BaAuTeF (P4/nmm, #129) | SevenNet-l3i5 (machine-learned potential) | ΔH_f -1.9 eV per atom
ScInN₂ (R-3m, #166) | DFT-PBEsol | average high-frequency dielectric constant 9.328 | directionally averaged long-wavelength refractive index 3.054 | birefringence Δn (n_e − n_o) -0.070